Simulation summary

| Formula | Case | Functional | Remark | Result |
|---|---|---|---|---|
| the reaction Al(CH3)3F* + RhF5* → Al(CH3)2F* + Rh(CH3)F5* on Al/Rh-terminated RhAl(110) | - | optB88-vdW//rev-vdW-DF2 | this method puts whole depositions too far uphill | ΔE<sub>rxn</sub> (species adsorbed separately) 0.58 eV |
| Cu(111) with 1.1 I/nm² on the terrace | etch step *CuI + *I → CuI2(g) (the Cu is an adatom, and takes I from the terrace), 0.88 nm² slab cell | RPBE//r2SCAN+rVV10 | not checked against measurements; the open-shell product is less sure | overall reaction energy to the desorbed products 1.75 eV; energy to desorb the gaseous product 1.94 eV |